Calculated properties

According to transition-state theory with Eckart tunneling on CCSD(T)//ωB97X-D3(BJ), the gas-phase abstraction reaction of NiCl2 with GeH3 to give NiCl and GeH3Cl (remark: not checked against measurements; in ωB97M-V at 300 °C it's limited by collisions, so only an upper bound; overstated, as the saddle lies below the reactants; its basis overbinds saddles with such heavy atoms, so the barrier is probably too low) has a log₁₀ of the rate coefficient in cm³ molecule⁻¹ s⁻¹ at 100 °C in the high-pressure limit of -9.5, a log₁₀ of the rate coefficient in cm³ molecule⁻¹ s⁻¹ at 200 °C in the high-pressure limit of -9.4, a log₁₀ of the rate coefficient in cm³ molecule⁻¹ s⁻¹ at 300 °C in the high-pressure limit of -9.4 and a log₁₀ of the rate coefficient in cm³ molecule⁻¹ s⁻¹ at 400 °C in the high-pressure limit of -9.4.

At the transition-state theory with Eckart tunneling on PW6B95-D3(BJ)//ωB97X-D3(BJ) level, gas-phase ligand exchange between SiBr4 and Al(C2H5)3 to form SiBr3CH2CH3 and Al(C2H5)2Br (remark: not checked against measurements) shows a log₁₀ of the rate coefficient in cm³ molecule⁻¹ s⁻¹ at 100 °C in the high-pressure limit of -25.2, a log₁₀ of the rate coefficient in cm³ molecule⁻¹ s⁻¹ at 200 °C in the high-pressure limit of -23.2, a log₁₀ of the rate coefficient in cm³ molecule⁻¹ s⁻¹ at 300 °C in the high-pressure limit of -21.9 and a log₁₀ of the rate coefficient in cm³ molecule⁻¹ s⁻¹ at 400 °C in the high-pressure limit of -20.9.